Calculations on Ag8Hg16PdIn7Se32 (No. 1) with r2SCAN+rVV10 yield a V/N of 28 A^3/atom.